## Ca1 Ir1 Ru1 Si2 (I-4m2, no. 119)
HSE06 results
computed E_g: 0.00 eV

## Au2 Ga1 Sn2(0 1 0) surface (Cmc21, no. 36), t_film = 19.4 Å
r2SCAN+SOC results
computed E_g: 0.00 eV

## Ru2 V3(1 1 0) surface (P4/mmm, no. 123), t_film = 8.4 Å
vdW-DF3-opt1 results
computed E_g: 0.00 eV

## Mo2 Ti3, (0001)-oriented film, approximately 9 Å thick, {111} in cubic notation
HSE12s results
computed E_g: 0.00 eV

## Au1 Ca2 Pt1(1 1 0) surface (P4/mmm, no. 123), t_film = 12.4 Å
HSE03 results
computed E_g: 0.00 eV

## B4 C1 O4(1 1 0) surface (I-4, no. 82), t_film = 12.1 Å
HSE06 results
computed E_g: 5.69 eV

## BaIrPtS4O2 (C2)
r2SCAN results
computed E_g: 0.00 eV

## ordered TiI2.5Br0.5 (Amm2, no. 38)
HSE06+D3(BJ) results
computed E_g: 1.37 eV

## lithium selenate (Li2SeO4) (P4122, no. 91)
HSE06 results
computed E_g: 3.97 eV

## Rh4PtGa5 (P4/mmm), (110) surface, 4.1 Å film
HSE06 results
computed E_g: 0.00 eV

## Y3PdZn3Ge2 (P-62m), (10-10) surface, 17.8 Å film
r2SCAN+D3(BJ) results
computed E_g: 0.00 eV

## Co1 Ir5(10-10) surface (P-62m, no. 189), t_film = 12.1 Å
PBEsol results
remark: not the ground state
computed E_g: 0.00 eV